With r2SCAN meta-GGA, we obtain for AlSi4C4N in Pmc21 an energy of formation of -0.55 eV per atom. With r2SCAN meta-GGA, we obtain for YHfN2 in P4/mmm an energy of formation of -1.87 eV per atom. With r2SCAN+rVV10, we obtain for LiGa2AsS2 in I-4m2 an energy of formation of -0.90 eV per atom. Calculations on Ca2Cu2Zn in Immm with DFT (PBEsol) yield an energy of formation of -0.17 eV per atom. With r2SCAN+U+rVV10, we obtain for CuSO4 in P-1 an energy of formation of -1.19 eV per atom. Experimentally, CuSO4 (orthorhombic, Pnma) has a formation enthalpy of -769.9 kJ/mol (298 K). With r2SCAN meta-GGA, we obtain for Ag2ZnSnS4 in I-4 an energy of formation of -0.50 eV per atom. With r2SCAN meta-GGA, we obtain for LaAg3O6 in P21/m an energy of formation of -1.04 eV per atom. With r2SCAN meta-GGA, we obtain for Ca5O(PO4)3 in P63/m an energy of formation of -3.06 eV per atom. With r2SCAN+rVV10, we obtain for Nb3Te2 in I4/mmm an energy of formation of -0.42 eV per atom. Calculations on CsNb4Si4Sb4 in Cmmm with r2SCAN+rVV10 yield an energy of formation of -0.41 eV per atom. With r2SCAN meta-GGA, we obtain for Zr3TeO8 in P21 an energy of formation of -3.03 eV per atom. Calculations on K2BaCuGaSi3 in Pmn21 with r2SCANh yield an energy of formation of -0.24 eV per atom. With r2SCAN+rVV10, we obtain for Cs2PbC14Bi6 in Pm an energy of formation of -0.06 eV per atom. Calculations on Co3PtN in P63/mmc with r2SCAN meta-GGA yield an energy of formation of 0.07 eV per atom. With r2SCAN meta-GGA, we obtain for eta-Ta2N3 an energy of formation of -1.24 eV per atom. Calculations on Ni3CuSi8 in Pm-3m with r2SCAN meta-GGA yield an energy of formation of -0.18 eV per atom.